Simulation summary

At the r²SCAN level, the (100) surface plane of C15 Fe2Sc (top layer Sc, then 2 Fe) shows a work function φ of 3.26 eV.
At the r²SCAN level, the (101) surface plane of Ga8FeY2 [P4/mmm, no. 123] (top layer Ga, then Ga and Y) shows a work function φ of 4.10 eV.
According to r²SCAN, the (100) surface of BaMg4Zn [Pmma] (ending in BaMgZn over Mg) has a work function φ of 2.48 eV.
According to r²SCAN, the (0001) surface plane of TiLaGe3 [P63/mmc, no. 194] (top layer half a plane of Ti, then LaGe3) has a work function φ of 3.14 eV.
According to r²SCAN, the (110) surface plane of BiAuZr6 [Pm-3, no. 200] (top layer half a plane of AuBi, then 2 Zr) has a work function φ of 3.85 eV.
At the r²SCAN level, the (101) surface plane of GaMnFe2 [I4/mmm, no. 139] (top layer Mn, then Fe) shows a work function φ of 3.60 eV.
According to r²SCAN, the (111) surface plane of cubic Laves phase Al2Tm (top layer 3 Al, then Tm) has a work function φ of 4.41 eV.
According to r²SCAN, the (100) surface plane of half-Heusler BiPdHo (top layer Pd, then HoBi) has a work function φ of 3.48 eV.